Simulation summary

| Compound | System | Theory | Remark | Quadrupole coupling C_Q of ¹⁷O [MHz] | Field-gradient asymmetry η |
|---|---|---|---|---|---|
| InGaZnO₄ in the amorphous phase | O atom (bonded to 2 In and 1 Ga; 2.93 Å from the defect) at an O vacancy holding one H (charge -1; as H on metal; the missing O was bonded to 3 In and 1 Zn; nearest metals Zn at 1.6 Å, In at 2.0 Å, In at 2.3 Å, In at 2.5 Å and Ga at 3.6 Å) | r2SCAN meta-GGA | such values missed their lab check; a learned potential made the glass; metals trap two of the electrons, and in HSE06 such forms are almost never as stable as charge +1 | 4.40 | 0.30 |